Computed values

orthorhombic Ga2SiO4F2 (Pnma, No. 62) was studied in r2SCAN, where its mean Bader charge (Ga) equals 2.13 e, its mean Bader charge (Si) equals 3.32 e, its mean Bader charge (O) equals -1.51 e and its mean Bader charge (F) equals -0.77 e.
Within r2SCAN, LaAu2Ge2 (I4/mmm) is found to have a mean Bader charge (La) of 1.62 e, a mean Bader charge (Au) of -0.70 e and a mean Bader charge (Ge) of -0.11 e.
Within r2SCAN, tetragonal LaNiCuAl2 (P4/nmm, No. 129) is found to have a mean Bader charge (La) of 1.46 e, a mean Bader charge (Ni) of -2.25 e, a mean Bader charge (Cu) of -1.29 e and a mean Bader charge (Al) of 1.04 e.
cubic Nb3Ni3C (Fd-3m, No. 227) was studied in r2SCAN, where its mean Bader charge (Nb) equals 1.25 e, its mean Bader charge (Ni) equals -0.60 e and its mean Bader charge (C) equals -1.94 e.
Within r2SCAN, tetragonal ordered Y3In0.75Al0.25 (P4/mmm, No. 123) is found to have a mean Bader charge (Y) of 0.77 e, a mean Bader charge (In) of -2.30 e and a mean Bader charge (Al) of -2.28 e.
hexagonal LaZnGa (P6_3/mmc, No. 194) was studied in r2SCAN, where its mean Bader charge (La) equals 1.44 e, its mean Bader charge (Zn) equals -0.45 e and its mean Bader charge (Ga) equals -0.99 e.
Within r2SCAN+rVV10, triclinic PdSe6Br2 (P-1, No. 2) is found to have a mean Bader charge (Pd) of 0.36 e, a mean Bader charge (Se) of 0.08 e and a mean Bader charge (Br) of -0.41 e.
Within r2SCAN, tetragonal Hf2NbMn (P4/mmm, No. 123) is found to have a mean Bader charge (Hf) of 0.73 e, a mean Bader charge (Nb) of -0.69 e and a mean Bader charge (Mn) of -0.77 e.
Within r2SCAN, BaLa2RuO7 (P21/c) is found to have a mean Bader charge (Ba) of 1.60 e, a mean Bader charge (La) of 2.17 e, a mean Bader charge (Ru) of 2.21 e and a mean Bader charge (O) of -1.16 e.
RhPtIn (P63/mmc) was studied in r2SCAN, where its mean Bader charge (Rh) equals -0.35 e, its mean Bader charge (Pt) equals -0.53 e and its mean Bader charge (In) equals 0.88 e.
tetragonal CaCu2O4 (I4_1/amd, No. 141) was studied in r2SCAN, where its mean Bader charge (Ca) equals 1.62 e, its mean Bader charge (Cu) equals 1.29 e and its mean Bader charge (O) equals -1.05 e.
orthorhombic CaInSn4 (Cmmm, No. 65) was studied in r2SCAN, where its mean Bader charge (Ca) equals 1.36 e, its mean Bader charge (In) equals -0.07 e and its mean Bader charge (Sn) equals -0.32 e.
BaSrIrO4 (I4mm) was studied in r2SCAN, where its mean Bader charge (Ba) equals 1.54 e, its mean Bader charge (Sr) equals 1.61 e, its mean Bader charge (Ir) equals 1.73 e and its mean Bader charge (O) equals -1.22 e.
Within r2SCAN, tetragonal Ba2PtAu3Ge4 (P-4m2, No. 115) is found to have a mean Bader charge (Ba) of 1.32 e, a mean Bader charge (Pt) of -0.85 e, a mean Bader charge (Au) of -0.81 e and a mean Bader charge (Ge) of 0.16 e.
Within r2SCAN, tetragonal Zr2RhPt9 (P4/mmm, No. 123) is found to have a mean Bader charge (Zr) of 1.95 e, a mean Bader charge (Rh) of 0.27 e and a mean Bader charge (Pt) of -0.46 e.
Within r2SCAN, cubic Cu4Al (P2_13, No. 198) is found to have a mean Bader charge (Cu) of -0.43 e and a mean Bader charge (Al) of 1.72 e.